## La₂Ge₂VN₅ (Amm2)
DFT (r2SCAN) results
atomic volume: 15.2 Å³ per atom

## MgGeBi₂ (R3̄m)
r2SCAN+rVV10 results
atomic volume: 26.9 Å³ per atom

## Ta₃O₄N (P2₁/m)
DFT (r2SCAN) results
calculated VBM–CBM gap: 0.00 eV

## NaBaB₁₁C (Imm2)
the RPA on formation and cohesion (on r2SCAN's orbitals) results
RPA energy of formation ΔEf: -0.31 eV per atom
cohesive energy E_coh from ACFDT-RPA: 5.41 eV per atom

## LiTiFeGa (F4̄3m)
DFT (r2SCAN) results
incompressibility: 92 GPa

## GaSbSe (P3m1)
r2SCAN+D4 results
enthalpy of formation: -0.28 eV per atom

## boron oxide (Cc)
hybrid DFT (HSE06) results
calculated minimum direct band gap: 10.29 eV

## MgHf₂Ta₂C₂ (P3m1)
DFT (r2SCAN) results
crystal density: 11.48 g/cm3
energy relative to the most stable decomposition products: 37 meV/atom
atomization energy per atom: 7.12 eV per atom
density of states at the Fermi energy: 0.27 per eV per atom

## Co5Ga6 (Immm), (112) surface
DFT (r2SCAN) results
E_vac − EF: 4.45 eV

## HfNiAs₂ (Pbam)
r2SCAN+rVV10 results
atomic volume: 16.4 Å³ per atom

## Y₂Mn₂O₅ (P4̄m2)
r2SCAN+U results
maximum local magnetic moment: 4.02 μ_B
magnetization: 0.00 T
lowest energy among non-FM spin configurations, referenced to FM: -90 meV per magnetic atom

## TlCd3O(OH)4F3 (P1), (01-2) surface
r2SCAN+rVV10 results
surface energy per unit area: 0.73 J/m^2

## YMnInO5 (Cm)
r2SCAN+U results
remark: the magnetic order is undecided
maximum local magnetic moment: 2.74 μ_B
magnetization: 0.37 T
lowest energy among non-FM spin configurations, referenced to FM: 0.0 meV per magnetic atom

## Ca5Bi6NiO12Cl6 (Amm2)
r2SCAN+rVV10 results
rigidity modulus: 17 GPa
Young's modulus (Y): 47 GPa

## Sc3In2N5 (Cmmm)
DFT (r2SCAN) results
atomic volume: 12.5 Å³ per atom

## SbO2 (Cc)
DFT (r2SCAN) results
enthalpy of formation: -1.31 eV per atom
experiment: Sb2O4 (cervantite, Pna21): formation enthalpy -907.5 kJ/mol, or -1.568 eV/atom (298.15 K)